{"formula": "Fm-3m Cs2TeBr6(111) on F-43m AlP(111)A", "xc": "r2SCAN+rVV10", "interface separation energy [J/m²]": 0.560, "shortest interfacial contact distance [angstrom]": 2.62, "interface dipole Δ [eV]": -0.948}
{"formula": "silver(110) (Fm3̄m) on a silver aluminate (101̄0) (P6₃/mmc) substrate", "xc": "r2SCAN+rVV10", "remark": "this method failed a lab check: work of separation", "interface separation energy [J/m²]": 1.05}